{"compound": "orthorhombic TaLaN2O", "space_group": "Fmmm", "system": "relaxed from C2/m", "method": "r²SCAN", "median energy of optical excitations [eV]": 4.580, "energy relative to the Fmmm phase [meV/atom]": 0.000}
{"compound": "monoclinic Zn2AgCu3Si2Te8", "space_group": "C2", "system": "-0.5% (010) biaxial strain", "method": "GGA-PBEsol", "median energy of optical excitations [eV]": 3.068, "total energy per atom referenced to zero strain [meV/atom]": 0.293, "mean in-plane stress (negative in compression) [GPa]": -0.326}
{"compound": "tetragonal antimonyl bromide (SbOBr)", "space_group": "P4/nmm", "method": "LDA", "median energy of optical excitations [eV]": 4.864}
{"compound": "N", "space_group": "C2221", "system": "at 2 GPa", "method": "rev-vdW-DF2", "median energy of optical excitations [eV]": 10.45}
{"compound": "cubic silicon(IV) chloride (SiCl4)", "space_group": "I-43m", "method": "DD-r²SCANH", "remark": "doubtful: the result may owe much to the strain of another method's geometry", "median energy of optical excitations [eV]": 15.44}
{"compound": "orthorhombic HfO3", "space_group": "Cmcm", "system": "+0.5% (010) biaxial strain", "method": "MS0", "median energy of optical excitations [eV]": 9.993}
{"compound": "tetragonal PICl6", "space_group": "P-421m", "system": "P = 2 GPa", "method": "TASK", "median energy of optical excitations [eV]": 9.974}
{"compound": "cubic AgSrBaP", "space_group": "F-43m", "method": "HSE06+BSE", "median energy of optical excitations [eV]": 1.159}
{"compound": "MgTe", "space_group": "P42/mnm", "system": "+1% uniaxial strain along [100]", "method": "TASK", "median energy of optical excitations [eV]": 7.208}
{"compound": "orthorhombic Al2In3P3Sb2", "space_group": "Imm2", "system": "constrained to the In3Al2As3Sb2 lattice", "method": "GGA-PBEsol", "median energy of optical excitations [eV]": 3.384}
{"compound": "MgCd3SeTe3", "space_group": "P3m1", "method": "HSE06+BSE", "median energy of optical excitations [eV]": 4.188}
{"compound": "cubic xenon (Xe)", "space_group": "Im-3m", "system": "P = 1.5 GPa", "method": "r²SCAN+D3(BJ)", "median energy of optical excitations [eV]": 10.53}
{"compound": "orthorhombic HfSi3C4", "space_group": "Amm2", "system": "Pm atomic arrangement", "method": "GW (G0W0@r²SCAN)", "median energy of optical excitations [eV]": 6.395}
{"compound": "Ca3In2O6", "space_group": "I4/mmm", "system": "on the lattice of Sr3In2O6", "method": "r²SCAN", "median energy of optical excitations [eV]": 7.245}
{"compound": "HfZrTiPtS8", "space_group": "P2/m", "method": "r²SCAN+rVV10", "median energy of optical excitations [eV]": 3.386}
{"compound": "Ruddlesden-Popper ZrBa2O4", "space_group": "I4/mmm", "system": "+3% strain along [001], no Poisson relaxation", "method": "r²SCAN", "median energy of optical excitations [eV]": 8.606, "total energy per atom referenced to zero strain [meV/atom]": 7.777, "applied uniaxial stress (σ > 0 for tension) [GPa]": 4.971}